According to PET-OMat-S (machine-learned potential), the barium silver iodide BaAgI3 (C2/m) has a V/N of 43 A^3/atom. According to r2SCAN meta-GGA, ordered InP0.5As0.375Sb0.125 (P3m1) has a V/N of 28 A^3/atom. At the r2SCAN meta-GGA level, ZrGeO4 (I4_1/amd) (under biaxial strain of +1% in the (001) plane) shows a strain energy per atom of 2.527 meV atom⁻¹ and an average in-plane stress (σxx + σyy)/2 (tensile > 0) of 3.373 GPa. At the HSE06 hybrid DFT level, Hf4Nb4NiPd3 (I4mm) (remark: doubtful: it includes the strain energy of another functional's geometry) shows a ΔHf of -0.4 eV atom⁻¹. According to DFT (PBEsol), the gold silicide Au4Si (Im-3m) has a ΔHf of 0.0 eV atom⁻¹. According to DFT (PBEsol), Al2GeTe (I-42d) (+2.25% [100]/[001] shear strain) (remark: without LO-TO splitting) has a maximum zone-center phonon frequency (no LO-TO splitting) of 381 1/cm. According to r2SCAN meta-GGA, Sc4Zr2Cr2ON (I4/mmm) (remark: doubtful) has a V/N of 18 A^3/atom. According to r2SCAN meta-GGA, ordered ZnTe0.25Se0.75 (P-43m) has a ΔHf of -0.8 eV atom⁻¹. At the DFT (PBEsol) level, the lanthanum selenide LaSe2 (Immm) (under biaxial strain of +2.25% in the (010) plane) shows a strain energy per atom of 7.134 meV atom⁻¹ and an average in-plane stress (σxx + σyy)/2 (tensile > 0) of 1.736 GPa. At the SevenNet-0 (machine-learned potential) level, the rubidium rhenium chloride RbReCl6 (R-3) (under biaxial strain of -0.5% in the (10-10) plane) shows a min. optical phonon freq. at Γ (imag. as negative) of 26.16 1/cm. At the r2SCAN meta-GGA level, ordered Ba0.5Sr0.5PtGe3 (Amm2) (under uniaxial strain of -0.5% in the [001] direction) shows a longest Ge–neighbour distance in the first coordination sphere of 2.736 Å. In experiments on AuZn (CsCl type, Pm-3m), the band gap is 0 eV (a metal, no gap). At the r2SCAN meta-GGA level, AuZn (I41/amd) shows a calculated energy band gap of 0.0 eV. According to DFT (PBEsol), MgCu2SiS3Se (Cm) has a static k value of 10. At the r2SCAN+SOC level, CaCu2Au3 (P6/mmm) (on the lattice of CaCu2Zn3) shows an electronic density of states near the Fermi level (within about 0.2 eV) of 0.319 states/eV per atom. At the r2SCAN+D3(BJ) level, TaNbPt2S6Se2 (Cm) shows an electronic density of states near the Fermi level (within about 0.4 eV) of 0.399 states/eV per atom. At the HSE06 hybrid DFT level, the Sr-Sc-Ir compound SrScIr4 (F-43m) shows a calculated energy band gap of 0.0 eV. At the PET-OMAD-S (machine-learned potential) level, AgCuZnSiTe4 (I-4) shows a V/N of 28 A^3/atom. According to optPBE-vdW, Bi2STeI2 (P3m1) has a ΔHf of -0.6 eV atom⁻¹. At the HSE06 hybrid DFT level, Nb2CSi (P6_3/mmc) shows an electronic density of states near the Fermi level (within about 0.2 eV) of 0.275 states/eV per atom, a shear modulus (VRH average) of 124.7 GPa, an E_VRH of 316.4 GPa, an elastic modulus C11 of 330.8 GPa, an elastic modulus C12 of 156.8 GPa and an elastic modulus C13 of 177.9 GPa. According to r2SCAN meta-GGA, La2RuC (Immm) has a V/N of 27 A^3/atom. According to MACE-MPA-0 (machine-learned potential), the nickel germanide Ni5Ge (Cmmm) has a shear modulus (VRH average) of 74.09 GPa, an E_VRH of 196.8 GPa, a νH of 0.328, a longitudinal sound velocity vl (polycrystalline) of 5.667 km/s, a S-wave velocity of the polycrystalline material of 2.865 km/s and a Debye temperature ΘD from the average sound velocity of 427.1 K. According to r2SCAN meta-GGA, RbBiSeTe (R3m) has a ΔHf of -0.8 eV atom⁻¹. At the DFT (PBEsol) level, the hafnium molybdenum germanide HfMoGe4 (C2/m) shows a V/N of 16 A^3/atom. At the MACE-MPA-0 (machine-learned potential) level, BaMnGa2Ge (P4/mmm) shows a compression modulus of 55 GPa. According to HSE06 hybrid DFT, the copper nickel phosphide CuNiP (F-43m) (remark: doubtful: it includes the strain energy of another functional's geometry) has a ΔHf of -0.2 eV atom⁻¹. According to r2SCAN+D4, the Ca-Mg-Zn-In compound CaMgZn2In (I-4m2) (at the lattice parameters of CaMgZn2Al) has an electronic density of states near the Fermi level (within about 0.2 eV) of 0.434 states/eV per atom. At the r2SCAN meta-GGA level, CaLi2SiSTe3 (Cm) shows a static k value of 12. According to GW (G₀W₀@PBEsol), ordered In0.25Ga0.5Al0.25Sb (I-4) has a calculated energy band gap of 0.8 eV. According to DFT (PBEsol), the Ti-Cu-Pd-Ga compound Ti2CuPdGa2 (P-6m2) has a min. optical phonon freq. at Γ (imag. as negative) of 96.58 1/cm, a phonon-limited basal-plane resistivity at room temperature of 91.43 μΩ·cm, a phonon-limited resistivity along the c axis at room temperature of 17.32 μΩ·cm, a λep of 0.574 and an electron mean free path at room temperature of 2.729 nm. According to PET-OMAD-S (machine-learned potential), the yttrium indium niobium oxide YInNb2O8 (P2) has a highest Γ-point phonon frequency of the simulation cell of 782.8 1/cm. According to DFT (PBEsol), Mg2CdP2 (P3m1) has a compression modulus of 66 GPa. According to Stillinger-Weber (force field), ordered Cd0.8Hg0.2S0.8Te0.2 (I-4m2) has a V/N of 27 A^3/atom.